Calculations on an N atom (in C6H18N3Ti; bonded to 2 C and Ti, and to Al of the surface; one of 2 alike) of the adsorbed product of the step Ti(NMe2)4 → Ti(NMe2)3* + NMe2* on pristine AlN (10-10) facet (θ = 1.08 nm⁻²) with r²SCAN ΔSCF on r²SCAN+rVV10 geometries (remark: not checked against measurements; the product may have lower forms) yield a core-level N 1s binding-energy shift (relative to N bonded to 2 C and Ti in gaseous Ti(NMe2)4) of 0.65 eV, an initial-state part of the N 1s shift (relative to N bonded to 2 C and Ti in gaseous Ti(NMe2)4) of 1.65 eV and a final-state (screening) part of the N 1s shift (relative to N bonded to 2 C and Ti in gaseous Ti(NMe2)4) of -1.00 eV. With r²SCAN ΔSCF on r²SCAN+rVV10 geometries, we obtain for an N atom (in C4H13HfN2O; bonded to 2 C and Hf; one of 2 alike) of the adsorbed product of the step O-Hf(NMe2)3* + H2O → O-Hf(NMe2)2(OH)* + HNMe2 (earlier: Hf(NMe2)4 binds at O-H and loses NMe2 as HNMe2) on hydroxylated monoclinic HfO2(001), with 7.6 bridging OH per nm² (coverage 0.95 per nm²) (remark: not checked against measurements; the product may have lower forms) a core-level N 1s binding-energy shift (relative to N bonded to 2 C and Hf in gaseous Hf(NMe2)4) of -0.50 eV, an initial-state part of the N 1s shift (relative to N bonded to 2 C and Hf in gaseous Hf(NMe2)4) of 0.32 eV and a final-state (screening) part of the N 1s shift (relative to N bonded to 2 C and Hf in gaseous Hf(NMe2)4) of -0.82 eV. With PBEsol ΔSCF on HSE06 geometries, we obtain for an N atom (bonded to 3 Si at 1.70 to 1.77 Å; 5.2 Å from the defect's centre; 4.0 Å into the amorphous Si3N4 from the interface at the metal face (0001) of Al0.25Ga0.75N) at an N vacancy (charge -1; 1.2 Å into the amorphous Si3N4 from the interface at the metal face (0001) of Al0.25Ga0.75N) in a stack of Si3N4 on polar Al0.25Ga0.75N surfaces (remark: atoms' shifts narrowly missed their lab check; one small model of the interface; includes this model's interface dipole) a core-level N 1s binding-energy shift (relative to the mean line inside the Al0.25Ga0.75N without the defect) of -0.20 eV, an initial-state part of the N 1s shift (relative to the mean line inside the Al0.25Ga0.75N without the defect) of -0.94 eV and a final-state (screening) part of the N 1s shift (relative to the mean line inside the Al0.25Ga0.75N without the defect) of 0.74 eV. Calculations on an N atom (in NH; bonded to H, and to O of the surface; accepting an H bond from O) of reacted atomic N (turned into NH (with H from the slab, on O)) on α-cristobalite SiO2(101) with 4.9 single silanols per nm² (coverage 0.61 per nm²) with r²SCAN ΔSCF on r²SCAN+rVV10 geometries (remark: not checked against measurements; other products may be lower; less sure, as electrons probably drifted into a level that the hole pulls down; about the mean of a spin-split line) yield a core-level N 1s binding-energy shift (relative to N bonded to 3 H in gaseous NH3) of 1.26 eV and a final-state (screening) part of the N 1s shift (relative to N bonded to 3 H in gaseous NH3) of -1.88 eV. With r²SCAN ΔSCF, we obtain for the Zn-Li pair (Zn_Ga–Li_i) in wurtzite GaN (charge 0, atom: N with 1 Li at 1.93 Å, 3 Ga at 1.93 to 1.95 Å and 1 Zn at 2.11 Å, 1.9 Å from the defect) (remark: such values missed their lab check) a core-level N 1s binding-energy shift (relative to the perfect crystal) of -0.26 eV, an initial-state part of the N 1s shift (relative to the perfect crystal) of -0.23 eV and a final-state (screening) part of the N 1s shift (relative to the perfect crystal) of -0.03 eV.